First-principles data

Task: estimate the r2SCAN+rVV10 result for the band of the rock of CH3 bonded to Al (mixed with the motion of the slab's own bonds; antisymmetric Al-O stretch of O bonded to two Al and C; the lower in wavenumber of 2 such; 6 modes per cell) at the reacting site after the step O-SiMe3* + [AlMe2(OiPr)]2 → O-Al2Me3(OiPr)2* + SiMe4 (earlier: SiMe3(NMe2) binds at O-H and loses NMe2 as HNMe2) on alpha-cristobalite SiO2 (101) surface carrying 4.9 × 10¹⁴ single silanols/cm² (cell area 1.6 nm²) (remark: such values missed their lab check in r2SCAN+rVV10; the product may have lower forms; less sure, as it couples to atoms that were held).
Answer: harmonic wavenumber (intensity-weighted mean) 653 cm-1 and harmonic wavenumber with D in place of H 539 cm-1